compound; space group; case; functional; elastic strain energy [meV per atom]; uniaxial stress (+ tensile, − compressive) [GPa]
ordered ZnS0.5Te0.5; #160; +0.75% uniaxial strain parallel to [0001]; MACE-MPA-0 (machine-learned potential); 0.384; 0.666